We ran PET-OMat-S+D3(BJ) (machine-learned potential) on Li4CuNBrCl (Imm2) (+1% biaxial strain in the (010) plane) and found that its V/N is 15.7 Å³ per atom.
When SbSeBr (antimony selenide bromide) (Cmc2_1) is calculated with r2SCAN+D3(BJ), the V/N is 29.9 Å³ per atom.
We ran DFT-PBEsol on Ti5Ga (Cmmm) (+3% uniaxial strain along [001]) (remark: without LO-TO splitting) and found that its top zone-centre optical mode is 256 cm^-1.
We ran DFT-r2SCAN on Ti2Ag4Ni2B (I4/mmm) (on the lattice of Ti2Rh4Ni2B) and found that its mean nearest-neighbour distance is 2.141 Å and its average distance from the Ag site to its first coordination shell is 2.078 Å.
We ran vdW-DF3-opt2 on HgSn (Pm-3m) and found that its electronic DOS in a window of about ±0.2 eV centered on the Fermi energy is 0.451 states/eV per atom and its average v_F is 12.47 10⁵ m/s.
We ran MACE-MPA-0 (machine-learned potential) on Pd2Ni3Sn2 (R-3m) and found that its V/N is 15.0 Å³ per atom.
We ran DFT-PBEsol on V8Au (I4/mmm) (+2% biaxial strain in the (001) plane, other dimensions held) and found that its electronic DOS in a window of about ±0.2 eV centered on the Fermi energy is 1.050 states/eV per atom, its strain-induced change in total energy is 14.39 meV atom⁻¹ and its average of the two in-plane principal stresses (tension taken as positive) is 8.208 GPa.
When Gd3GaC (Pm-3m) is calculated with DFT-HSE06, the V/N is 23.9 Å³ per atom.
When NaLa2TaS6 (P2_1/c) is calculated with DFT-r2SCAN, the V/N is 23.1 Å³ per atom.
When CuPb2As3 (Cc) (+3% biaxial strain in the (010) plane, other dimensions held) is calculated with DFT-HSE06, the computed bandgap is 0.00 eV.
When ScGa5N6 (Cm) is calculated with TM (remark: doubtful: the cell isn't fully relaxed), the formation energy is -0.68 eV/atom.
We ran DFT-r2SCAN on RbSnAlF6 (P1) and found that its directional harmonic mean hole mass ⟨1/m_h*⟩⁻¹ is 2.172 m₀, its Voigt–Reuss–Hill shear modulus is 14.02 GPa, its Young's modulus (Voigt–Reuss–Hill average) is 35.25 GPa, its Poisson's ratio (Hill) is 0.257, its longitudinal acoustic velocity (polycrystalline average) is 3.247 km s⁻¹ and its transverse wave speed c_T in a polycrystalline solid is 1.856 km s⁻¹.
When AlSiP (P3m1) is calculated with DFT-PBEsol, the wavenumber of the lowest-lying optical phonon at the Brillouin zone centre (negative if imaginary) is 88.95 cm^-1, the average lattice thermal conductivity at room temperature is 71.16 W/m-K, the κ_lat ⊥ c at room temperature is 73.83 W/m-K, the lattice thermal conductivity in the c direction at room temperature is 65.83 W/m-K and the average κ_L at room temperature (isotopically pure) is 71.95 W/m-K.
When CoSb3 (skutterudite, Im-3) at ambient pressure is measured, the band gap is 0.23 eV. We ran DD-RSH-CAM on skutterudite cobalt triantimonide (at 0.5 GPa) and found that its computed minimum direct band gap is 1.077 eV.
When ordered In0.25Al0.75N (P3m1) (at 8 GPa) is calculated with HSE03, the computed bandgap is 2.45 eV.
When SrHg2Ga2 (I4/mmm) is calculated with MACE-MPA-0 (machine-learned potential), the V/N is 25.3 Å³ per atom.
Experiment gives GeTe (R3m) a = 4.156, c = 10.663 Å (rhombohedral, hexagonal axes) and a density of 6.14 g/cm³. We ran rVV10 on rhombohedral germanium monotelluride and found that its lattice parameter a is 4.271 Å, its c is 11.15 Å, its theoretical density is 5.663 g/cm^3, its mean nearest-neighbour distance is 2.873 Å and its d_min(Ge–any atom) is 2.873 Å.
We ran DFT-r2SCAN on perovskite potassium trifluorozincate (+1.5% biaxial strain in the (001) plane) and found that its computed minimum direct band gap is 6.385 eV.
We ran rVV10 on Al2GaP3Ge3S3 (P31m) and found that its V/N is 22.6 Å³ per atom.
When Cs2KYNb2O8 (P3m1) is calculated with r2SCAN+D3(BJ), the formation energy is -2.86 eV/atom.
We ran SevenNet-l3i5 (machine-learned potential) on La4BiSbO4 (Cmmm) and found that its bulk elastic modulus is 60 GPa.
When TiCu2Ni2 (I4/mmm) is calculated with DFT-r2SCAN, the electronic DOS in a window of about ±0.2 eV centered on the Fermi energy is 0.786 states/eV per atom, the spin polarization near E_F is 24.63 % and the maximum atom-resolved spin moment is 0.254 μB.
When LaAuO3 (R-3c) is calculated with DFT-HSE06, the formation energy is -1.50 eV/atom.
When RbIrS2 (R3m) is calculated with DFT-PBEsol, the static refractive index n(0) averaged over directions is 3.006.